| compound | space group | system | functional | remark | result | expt. |
|---|---|---|---|---|---|---|
| scheelite-type HfSiO4 | I41/a | +2.4% biaxial strain in the (110) plane, other dimensions held | HSE06+BSE | - | lowest direct exciton binding energy 0.885 eV; lowest optically allowed excitonic transition energy 5.792 eV; 589 nm refractive index with excitonic contributions included 2.063 | - |
| Mg3Hf3NiPd5 | Cmm2 | - | DFT-HSE06 | - | atomic volume 17.2 Å^3/atom | - |
| Ba2SiS4 | Ama2 | - | DFT (LDA) | - | hole effective mass mh* harmonically averaged over directions 1.219 m_e | - |
| NaAgSe | F-43m | - | PET-OMat-S (machine-learned potential) | - | atomic volume 23.6 Å^3/atom | - |
| Ga2AlAs3 | P3m1 | - | r²SCAN+D3(BJ)-ATM+SOC | - | atomic volume 22.5 Å^3/atom | - |
| InBiSnS | R3m | - | PET-OMat-S (machine-learned potential) | - | lowest optical-branch frequency at the BZ center (negative for an imaginary mode) 37.87 cm^-1 | - |
| SrAl2S4 | I422 | biaxial ε∥ = -0.8%, (110) plane | DFT (LDA) | - | atomic volume 21.8 Å^3/atom | - |
| MgLaGe2 | P4/mmm | - | optPBE-vdW | - | C13 39.80 GPa; C33 116.3 GPa; C44 34.64 GPa; Poisson's ratio (Hill) 0.259; longitudinal sound velocity vl (polycrystalline) 4.288 km s⁻¹; vt (polycrystal) 2.445 km s⁻¹ | - |
| AlSb | - | [110] axis strained by +2%, remaining dimensions unchanged | DFT-HSE06 | - | calculated Eg^dir 2.022 eV; strain energy 3.697 meV/atom; uniaxial stress σ (positive in tension) 2.024 GPa | unstrained AlSb (F-43m): smallest direct gap 2.27 eV (300 K) |
| Rb2AuBr | R-3m | - | SevenNet-0+D3(BJ) (machine-learned potential) | doubtful: it relaxed to a cell whose proportions differ from the given one's by over 8% | B0 14 GPa | - |
| MgAl2Se3S | Cm | - | DFT-r2SCAN | - | highest zone-center phonon frequency of the computed cell 442.6 cm^-1; mixing energy relative to MgAl2Se4 and MgAl2S4 in the P-42m structure 4.304 meV/atom | - |
| BeMg2Zn2Te5 | R3m | +1.2% strain applied along the [1-100] axis | DSH | - | calculated E_gap 3.10 eV | - |
| HfTiNb2Ge2 | I4mm | - | DFT-PBEsol | - | ΔHf -0.62 eV/atom | - |
| Mg3CdHg2S6 | C2/m | - | DFT (LDA) | doubtful: it includes the strain energy of another functional's geometry | mixing energy relative to MgHgS2 and MgCdS2 in the R-3m structure -1.376 meV/atom | - |
| Hf4GaSnN2 | P-6m2 | - | DFT-PBEsol | - | atomic volume 15.7 Å^3/atom | - |
| Co2MoSi3 | P-4m2 | - | DFT-PBEsol | - | B0 209 GPa | - |